Simulation summary

At the the study of doping limits (r2SCAN+rVV10, against HSE06's band edges) level, cubic perovskite caesium cadmium bromide [Pm3̄m, #221] shows an E_C − E_F at the n-type doping limit of -0.96 eV.